Calculated properties

- Cr3Si-type Nb<sub>3</sub>Si, vanadium atom occupying a Nb lattice site, 1-in-24 replacement: HSE06 energy of substitution 0.12 eV
- rhombohedral SnGe<sub>3</sub>Si<sub>2</sub>N<sub>8</sub> [R-3m], Ga atom occupying a Si lattice site, 1-in-4 replacement: MACE-MPA-0 (machine-learned potential) energy of substitution 0.92 eV
- GaAl2PSb2 [Cm], As substituting for P, 1 in 6: PBEsol energy of substitution 0.17 eV
- MgTaRuCo [F-43m], Ir substituting for Co, 1 in 8: r2SCAN energy of substitution -1.47 eV
- hexagonal CrLiRbO<sub>4</sub> [P6<sub>3</sub>], Hg atom occupying a Li lattice site, 1-in-6 replacement: PBEsol energy of substitution 4.54 eV
- trigonal Al<sub>8</sub>Cu<sub>2</sub>MoW [P312], Ga atom occupying an Al lattice site (next to 6 Al, 3 Cu and 3 W), 1-in-24 replacement: PET-OMat-S (machine-learned potential) energy of substitution 0.23 eV
- orthorhombic ordered Hg<sub>0.25</sub>Zn<sub>0.75</sub>Te [Pmn2<sub>1</sub>], S atom occupying a Te lattice site (site 1 of 3), 1-in-16 replacement: LDA (remark: doubtful: it includes the strain energy of another functional's geometry) energy of substitution -0.49 eV
- Sc3In5 [Cmmm], Ga substituting for In (site 3 of 3), 1 in 20: PBEsol energy of substitution -0.04 eV
- rhombohedral Co<sub>5</sub>Fe<sub>3</sub> [R-3m], Ga atom occupying a Co lattice site (next to 8 Co), 1-in-20 replacement: PBEsol energy of substitution -1.10 eV
- trigonal W<sub>2</sub>C [P-31m], Mo atom occupying a W lattice site, 1-in-18 replacement: r2SCAN+rVV10 energy of substitution -0.24 eV
- orthorhombic Co<sub>5</sub>La<sub>2</sub>B<sub>4</sub> [Fmmm], Pt atom occupying a Co lattice site (site 1 of 3), 1-in-15 replacement: PET-OMat-S (machine-learned potential) energy of substitution -0.61 eV
- rhombohedral Al<sub>4</sub>Ni<sub>2</sub>Co [R-3m], Cu atom occupying a Ni lattice site, 1-in-8 replacement: PBEsol energy of substitution 0.96 eV
- tetragonal In<sub>2</sub>CuAu<sub>3</sub> [P4mm], Ga atom occupying an In lattice site (next to 6 Au and 4 Cu), 1-in-8 replacement: PBEsol energy of substitution -0.06 eV
- rhombohedral Zn<sub>2</sub>CdBeS<sub>4</sub> [R3m], P atom occupying a S lattice site (next to 1 Be and 3 Zn), 1-in-16 replacement: MACE-MPA-0 (machine-learned potential) energy of substitution 1.71 eV
- monoclinic Sn<sub>2</sub>Pd<sub>5</sub> [C2/c], In atom occupying a Sn lattice site, 1-in-8 replacement: PBEsol energy of substitution 0.19 eV
- WRh3 [P63/mmc], Cr substituting for W, 1 in 6: LDA (remark: doubtful: it includes the strain energy of another functional's geometry) energy of substitution 1.03 eV